Compound; Space group; Case; Theory; Remark; Result
nickel–ruthenium neutral-atom pair in isolation; -; collision: head-on, energy: CM frame, electronic state: lowest found; scalar-relativistic PBE0; not checked against measurements; "minimum interatomic separation R_min in a collision at 1000 eV 0.603 Å; minimum interatomic separation R_min in a collision at 3000 eV 0.4292 Å"
a-InGaZnO4 obtained at a quenching rate of 270 K ps⁻¹; -; O atom (neighbours Ga at 1.84 Å (which has 4 O), In at 2.05 Å (4 O), In at 2.20 Å (6 O)), undefected host, quenched structure no. 2, broadening width 1 eV, energies corrected to reproduce the experimental peak in ZnO; LAK with a full core hole on r2SCAN geometries; "not checked against measurements; a learned potential made the glass"; "O K-edge σ_abs at peak 1 of 3 1.02 Mb; X-ray absorption cross-section σ at the 2nd of 3 O K-edge peaks 0.73 Mb; O K-edge absorption cross section at the 3rd of 3 peaks 0.37 Mb"
Cu; Fm-3m; cleavage through a sheet of Mo on Cu sites in the (111) plane, 4.52 Mo per nm² or 1 per 4 primitive cells of the plane, neutral cell, cut between atomic planes 2.06 Å apart; r2SCAN; -; cohesive stress at a rigid separation of 2.2 Å 3.83 GPa
solid NiCl2; R-3m; etch reaction NiCl2(s) + PMe3(g) → NiCl2(PMe3)(g); ωB97M-V//r2SCAN+rVV10; "only r2SCAN+rVV10 has a lab check's verdict; a structure isn't fully relaxed; another spin state is close in energy"; overall reaction energy per atom removed 1.30 eV
alpha-Ge; -; titanium at an interstitial site, N↑ − N↓ equivalent to 2 μB at q = +2 and 3 μB at q = +1; DD-r2SCAN; such values missed their lab check; "Eem^vert (e⁻ capture, initial q = +2) 0.59 eV; vertical optical transition energy for hole ionization at q = +2 0.11 eV"
non-crystalline Ga2O3; -; "O atom (neighbours Ga at 1.81 Å (which has 4 O), Ga at 1.87 Å (5 O), Ga at 2.01 Å (5 O); 2.74 Å from the defect) at an O vacancy holding one H (charge 0; as H on metal; the missing O was bonded to 2 Ga; nearest metals Ga at 1.2 Å, Ga at 2.2 Å, Ga at 3.2 Å, Ga at 3.5 Å and Ga at 3.5 Å)"; LAK on r2SCAN geometries; "not checked against measurements; a learned potential made the glass; this form is never the stable one in HSE06"; "one-third of the trace of the ¹⁷O hyperfine tensor -34.0 MHz; smallest-magnitude principal value of the ¹⁷O hyperfine tensor -27.3 MHz; intermediate-magnitude principal value of the ¹⁷O hyperfine tensor -27.8 MHz; ¹⁷O hyperfine tensor eigenvalue of greatest magnitude -47.0 MHz"
isolated Ti adatom on a 1T-HfS2 monolayer; -; -; r2SCAN+rVV10; may depend on the cell and k-mesh; "distance to the closest S atom at the energetically most favorable site 2.34 Å; had at the global-minimum site (zero at the clean surface's outermost atom) 0.93 Å; Bader charge at the preferred adsorption site 1.32 e; absolute Hirshfeld spin moment of the adatom at its most stable site 1.55 μ_B"
clean W(110); -; "reaction [C2H5O]* + Ru(tmm)(CO)3 → [C2H5O]Ru(tmm)(CO)2* + CO (Ru(tmm)(CO)3 = tricarbonyl(trimethylenemethane)ruthenium) at a full inhibitor layer of ethanol (bound by EtOH → C2H5O* + ½ H2; 6.7 per nm²), 1.48 nm² slab cell, gas phase at 10 Pa"; transition-state theory on rev-vdW-DF2//r2SCAN+rVV10; "not checked against measurements; from a constrained structure, not a true saddle; with estimated vibrations"; lg(k/s⁻¹) for the reaction starting from the adsorbed state, 250 °C -41.2
defect of charge +2 consisting of holes self-trapped as a peroxide in an amorphous oxide of indium, gallium and zinc in the atomic ratio 1:4:1; -; charge +2, as a peroxide ion, with O bonded to Zn at 2.00 Å, In at 2.17 Å, and O bonded to Ga at 1.90 Å, Ga at 1.94 Å; r2SCAN; a learned potential made the glass; "O–O bond distance 1.468 Å; highest harmonic vibrational frequency of the defect atoms (host fixed) 914 1/cm; mean atoms-in-molecules (AIM) charge of that oxygen -0.71 e"
clean Mo(110); -; "reaction SiMe3(NMe2) → C5H14NSi* + H* (by C-H scission; SiMe3(NMe2) = (dimethylamino)trimethylsilane), 1.12 nm² slab cell, gas phase at 10 Pa"; transition-state theory on rev-vdW-DF2//r2SCAN+rVV10; "this method missed its lab check on sticking probabilities; assumes that the H is carried off"; "log10 of net reaction events per site per second at 150 °C, disregarding competing reactions 4.4; log10 of net reaction events per site per second at 250 °C, disregarding competing reactions 4.3; log10 of net reaction events per site per second at 350 °C, disregarding competing reactions 3.8; log10 of net reaction events per site per second at 450 °C, disregarding competing reactions 3.1"
GeSi3; P-4m2; Pt on Si's site, an ordered alloy, on the 1c site with 4 Si neighbours at a mean 2.36 Å, with the pure elements as reservoirs; r2SCAN with HSE06 band edges; not checked against measurements; "formation energy with the Fermi level at midgap 0.28 eV; most stable charge state with the Fermi level at midgap 0.00 e"
H-saturated Si(100)-2×1 (two H per dimer, one on each Si); -; "band of the N-C stretch of CH3 bonded to N (mixed with the C-C stretch of CH3 bonded to C; 2 modes per cell) at the reacting site after the step Si-H* + Hf(NEtMe)4 → Si-Hf(NEtMe)3* + HNEtMe, 1.2 nm² surface cell"; PBEsol; "not checked against measurements; the product may have lower forms"; IR band intensity per simulation cell (electric field along the surface normal) 8.5 km/mol
glassy TiSi2O6; -; reaction Ti-O + H2O → Ti-OH + H-O of one molecule with one Ti-O bond, mean from a sample of 3 typical bonds; r2SCAN+rVV10; "barely checked against measurements; a learned potential made the glass; probably about 0.2 eV too low, to judge by coupled cluster on molecules; the search is unsure in glasses with a metal; at some sites the attacked bond doesn't fully break; at some sites a higher saddle may lie on the way"; relative TS energy ΔETS (w.r.t. the gas-phase reactant and guest-free glass) 0.37 eV
amorphous In-Ga-Zn-O (In:Ga:Zn = 4:2:3); -; "Ga atom (neighbours O at 1.81, 1.81 and 1.97 Å; H at 1.58 Å; nearest metal In at 2.91 Å; 1.58 Å from the defect) at an O vacancy holding one H (charge +1; as H on metal; the missing O was bonded to 1 In, 1 Ga and 1 Zn; nearest metals Ga at 2.0 Å, Zn at 2.0 Å, In at 2.2 Å, In at 3.2 Å and In at 3.3 Å)"; HSE06 on r2SCAN geometries; "such values missed their lab check; a learned potential made the glass; includes a lasting rearrangement of the glass"; "⁷¹Ga quadrupolar coupling constant C_Q 28.0 MHz; asymmetry parameter of the nuclear quadrupole interaction 0.48"
the second transition state in the aqueous cleavage of the Si-O bond of SiF3-OGe(OH)3 (a cluster model of SiGe's oxide) by acid hydrolysis with H3O⁺; -; "3 further explicit waters, etchant at 1 mol/L, associative path; at this point: H transfer"; ωB97M-V/SMD//B3LYP-D4; -; "Wiberg bond order between the central Si and the leaving O 0.71; intrinsic atomic orbital partial charge on the central silicon atom 2.03 e; partial charge on the leaving oxygen from intrinsic atomic orbital analysis -0.97 e"
an extra Co atom in hydrogenated amorphous silicon carbonitride (SiCN:H) with 39% H; -; charge +1, mean over cells; r2SCAN; the glass is a bond-switching model; "Bader charge of Co at the migration saddle point 0.60 e; total spin magnetic moment at the top of the migration barrier 2 μ_B; distance from Co to its nearest atom at the transition state of migration 1.90 Å; network deformation energy of the glass in the activated state of the diffusion hop 0.99 eV"
gas-phase dissociative electron attachment e⁻ + GeMeF2 → GeF2 + CH3⁻; -; -; PBE0-D3(BJ)//ωB97X-D3(BJ); not checked against measurements; reaction threshold energy from thermochemistry at 0 K 1.15 eV
Ni in place of one Si atom 2.5 Å below the Si-terminated tetragonal WSi2(112) surface; -; -; rev-vdW-DF2; metastable, as a structure with a displaced host atom lies lower; "height of Ni relative to the top atomic plane of the clean surface -2.44 Å; Ni displacement from the ideal lattice site 0.11 Å; Ni–Si NN distance 2.30 Å; Ni–W NN distance 2.65 Å; Bader charge of the nickel atom -0.34 e; maximum relaxation distance of any host atom 0.43 Å"
the gas-phase dissociative ionization e⁻ + SiH(NHtBu) → Si(NHtBu)⁺ + H + 2 e⁻; -; -; CCSD(T)//ωB97X-D3(BJ); not checked against measurements; reaction threshold energy from thermochemistry at 0 K 9.50 eV
amorphous In-Ga-Zn-O (In:Ga:Zn = 1:1:4); -; "Ga atom (bonded to 5 O; to 4 O without the defect; 2.97 Å from the defect) at an O vacancy holding two H (charge 0; as two H on metals; the missing O was bonded to 2 Ga and 1 Zn; nearest metals Zn at 1.9 Å, Ga at 1.9 Å, Ga at 2.1 Å, Ga at 3.0 Å and Ga at 3.1 Å)"; r2SCAN; "not checked against measurements; a learned potential made the glass; includes a lasting rearrangement of the glass; with the core hole its sign may differ"; "initial-state ΔBE(Ga 1s) vs. the Ga mean in the defect-free film 0.09 eV; initial-state Ga 1s core-level binding energy shift relative to the same atom in the defect-free structure -0.24 eV"
pristine α-Al2O3(0001); -; "surface Al atom (bonded to 3 O, and to Cl of the adsorbate; 0.6 Å above the adsorbate-free surface's top heavy atom; one of 2 alike) beside reacted SiH2Cl2 (split into SiH2 (on O) and 2 × Cl (on Al)), adsorbed at an areal density of 0.73/nm²"; HSE06 ΔSCF on r2SCAN+rVV10 geometries; "its lab check passed, but had no case like this; other products may be lower"; XPS chemical shift of Al 2p3/2 from the substrate component -0.18 eV
second transition state in the aqueous cleavage of the Si-Cl bond of Si(SiH3)3-Cl (a cluster model of silicon after a halogen's etch) by water (helped by NH3); -; "3 further explicit waters, etchant at 1 mol/L, associative path; at this point: Si-Cl breaks and 2 H transfers"; B3LYP-D4/C-PCM; -; "r(Si–Cl_leaving) 2.802 Å; imaginary frequency magnitude 832 1/cm"
amorphous In-Ga-Zn-O (In:Ga:Zn = 3:2:1); -; "O atom (bonded to 2 In and 2 Zn; 3.37 Å from the defect) at an O vacancy holding one H (charge +1; as H on metal; the missing O was bonded to 2 In, 1 Ga and 1 Zn; nearest metals Ga at 1.9 Å, Zn at 2.5 Å, In at 2.7 Å, In at 3.1 Å and In at 3.6 Å)"; r2SCAN; "not checked against measurements; a learned potential made the glass; without the cell's charged background, about 0.2 eV higher per unit of positive charge; with the core hole its sign may differ"; "initial-state ΔBE(O 1s) vs. the O mean in the defect-free film 0.55 eV; initial-state O 1s core-level binding energy shift relative to the same atom in the defect-free structure 0.18 eV"
gaseous TaCl2(NEtMe); -; name: dichloro(ethylmethylamido)tantalum; ωB97M-V//ωB97X-D3(BJ); "not checked against measurements; a ground state's spin is unsure; spin-contaminated"; EA_adiab 0.81 eV